First-principles data

With mTASK, we obtain for Cd(Au) in InAg2AuCa4 (R-3m) (sublattice concentration 1/4) a density of states within about 0.4 eV of the Fermi energy of 0.423 states/eV per atom.
Calculations on Y substituting for Hf (site 1 of 2) in CaHf3Pd12 (P4/mmm) (1 in 6) with r2SCAN yield a density of states within about 0.4 eV of the Fermi energy of 0.334 states/eV per atom.
With vdW-DF3-opt2, we obtain for Bi4Ni3CoZr4 (P-43m) a density of states within about 0.4 eV of the Fermi energy of 0.644 states/eV per atom.
With PBEsol, we obtain for ZnCuHf4 (P4/mcc) a density of states within about 0.4 eV of the Fermi energy of 1.123 states/eV per atom.
Calculations on ZrPdAg (P63/mmc) with mBEEF yield a density of states within about 0.4 eV of the Fermi energy of 0.677 states/eV per atom.
With r²SCAN+SOC, we obtain for Li substituting for Pd in kotulskite (PdTe) (P63/mmc) (1 in 16) a density of states within about 0.4 eV of the Fermi energy of 0.499 states/eV per atom.
With AM05, we obtain for v(Co)[0] in Al5Co (I4/mcm) (24-atom supercell) a density of states within about 0.4 eV of the Fermi energy of 0.349 states/eV per atom.
With HSEsol, we obtain for Al2Mg6Ba (P4/mmm) a density of states within about 0.4 eV of the Fermi energy of 0.350 states/eV per atom, a Hill-averaged shear modulus GH of 27.66 GPa, an E_VRH of 67.08 GPa, an elastic constant C11 of 83.42 GPa, an elastic constant C12 of 7.61 GPa and an elastic constant C13 of 29.54 GPa.
Calculations on Cd3SnSSe3 (Fmm2) with BEEF-vdW yield a density of states within about 0.4 eV of the Fermi energy of 0.154 states/eV per atom.
With GFN1-xTB (tight binding), we obtain for Ti(Nb) in Nb3S4 (P63/m) (sublattice concentration 1/12) a density of states within about 0.4 eV of the Fermi energy of 0.954 states/eV per atom.
With r2SCAN, we obtain for Zr(Al)[0] in Sn2AlZr5 (C2/c) (32-atom supercell) a density of states within about 0.4 eV of the Fermi energy of 0.942 states/eV per atom.
With PBEsol, we obtain for I substituting for Se (next to 3 Cu and 1 Ti) in TiCu6GeSe8 (I-4m2) (1 in 16) a density of states within about 0.4 eV of the Fermi energy of 0.460 states/eV per atom.
With BLYP, we obtain for Ga2In2PdSr (Cmc21) a density of states within about 0.4 eV of the Fermi energy of 0.415 states/eV per atom.
With PBEsol, we obtain for Ni(Pt) (next to 5 Al and 7 Pt) in Al3Pt5 (Pbam) (sublattice concentration 1/20) a density of states within about 0.4 eV of the Fermi energy of 0.302 states/eV per atom.
With LDA, we obtain for v(Sc)[0] in Pt9TiSc2 (P4/mmm) (24-atom supercell) a density of states within about 0.4 eV of the Fermi energy of 0.703 states/eV per atom.
With optB86b-vdW, we obtain for a neutral Li-on-Ba antisite (site 1 of 2) in LiBa3Nb2O9 (P-3m1) (45-atom cell) a density of states within about 0.4 eV of the Fermi energy of 0.700 states/eV per atom.
With HISS, we obtain for Va(Ta)[0] (site 2 of 3) in VTa3Hf2C6 (P3m1) (48-atom supercell) a density of states within about 0.4 eV of the Fermi energy of 0.176 states/eV per atom.
With r2SCAN, we obtain for V substituting for Ti in TiAl2 (I41/amd) (1 in 8) a density of states within about 0.4 eV of the Fermi energy of 0.458 states/eV per atom.
With HSE06, we obtain for W substituting for Ti in Ti4Cu3O12 (Im-3) (1 in 8) a density of states within about 0.4 eV of the Fermi energy of 0.299 states/eV per atom.
Calculations on Zn(Co) in Al9Co2Sr (P6/mmm) (sublattice concentration 1/4) with HSE06 yield a density of states within about 0.4 eV of the Fermi energy of 0.233 states/eV per atom.
With HSE06, we obtain for a neutral Sn vacancy in HfZrSn (Pnma) (24-atom cell) a density of states within about 0.4 eV of the Fermi energy of 0.703 states/eV per atom.
With LDA, we obtain for NiPdGe (P4/nmm) a density of states within about 0.4 eV of the Fermi energy of 0.236 states/eV per atom.
Calculations on Cd(Sn) in Sn4Pt3U3 (I-43d) (sublattice concentration 1/16) with PBEsol (remark: not the ground state) yield a density of states within about 0.4 eV of the Fermi energy of 2.138 states/eV per atom, a degree of spin polarisation around EF of 52.26 %, a net magnetic moment of the simulation cell (spin only) of 15.11 Bohr magnetons and a max. atomic spin moment ms of 1.409 Bohr magnetons.
Calculations on Se(W)[0] (next to 4 S and 2 Se) in W3NbS2Se6 (Imm2) (24-atom supercell) with M11-L yield a density of states within about 0.4 eV of the Fermi energy of 0.174 states/eV per atom.
With AM05, we obtain for Au(Ag) (site 4 of 5) in Al7Ag5 (Pm) (sublattice concentration 1/10) a density of states within about 0.4 eV of the Fermi energy of 0.321 states/eV per atom.
Calculations on Ge substituting for As (4-fold site) in CdAs4 (P21/c) (1 in 24) with r2SCAN yield a density of states within about 0.4 eV of the Fermi energy of 0.142 states/eV per atom.
With SCAN, we obtain for Cl(O) in AlSr3O (Pm-3m) (sublattice concentration 1/8) a density of states within about 0.4 eV of the Fermi energy of 0.616 states/eV per atom.
With PBEsol, we obtain for Rh(Co) in Heusler GaMnCo2 (sublattice concentration 1/16) a density of states within about 0.4 eV of the Fermi energy of 0.681 states/eV per atom, a degree of spin polarisation around EF of 60.01 %, a net magnetic moment of the simulation cell (spin only) of 32.6 Bohr magnetons and a max. atomic spin moment ms of 2.698 Bohr magnetons.
With r2SCAN, we obtain for Se(S) in Y8CTe3S3 (R-3m) (sublattice concentration 1/6) a density of states within about 0.4 eV of the Fermi energy of 0.427 states/eV per atom.
Calculations on Nb(Ti) in NiTiGe (P4/nmm) (sublattice concentration 1/8) with r²SCAN+rVV10 yield a density of states within about 0.4 eV of the Fermi energy of 0.554 states/eV per atom.
With HSE06, we obtain for Nb(Ti) (3-fold site) in WTi2C2 (R3m) (sublattice concentration 1/14) a density of states within about 0.4 eV of the Fermi energy of 0.205 states/eV per atom.
Calculations on Y5Sn3 (I4/mcm) with PBEsol yield a density of states within about 0.4 eV of the Fermi energy of 1.058 states/eV per atom.